Computed values

PBEsol on HSE06 geometries predicts that Hf in an interstitial position (Hf_i) in diamond cubic silicon (Fd-3m, #227) (charge 0, spin 1, about C3v symmetry, nucleus: Si with 4 Si at 2.33 to 2.35 Å, 4.54 Å from the atom with the most spin, mean of 6 alike) (remark: the ground state is unsure; sensitive to the k-mesh) has a Voronoi spin population of the atom of 0.011 electrons.